DFT results

Formula & Case & Theory & Remark & Bader atomic charge Q of the attacked silicon centre [e] & Bader charge q(O) of the leaving atom [e] & Atoms-in-molecules (AIM) net charge of the molecule's oxygen [e] & net Bader charge on the transferring H [e] \\
\hline
porous carbon-doped oxide (SiCOH) with a methyl-to-silicon ratio of 2:3 (Si27C18O45H54 supercell) & reaction Si-O + H2O → Si-OH + H-O of one molecule with one Si-O bond, precursor complex at one typical site, r(Si–O) = 1.63 Å, first shell of attacked Si: 3 O + 1 C, of leaving O: 2 Si, θ(Si–O–Si) = 134° & r²SCAN+rVV10 & the glass is a bond-switching model & 3.15 & -1.64 & -1.26 & 0.62 \\